Calculated properties

With PBEsol+DMFT, we obtain for Cr2AgS4 [I41/amd] a maximum PM-phase persistent d-shell moment of 2.907 Bohr magnetons and a maximum equal-time d-shell moment of 3.183 Bohr magnetons.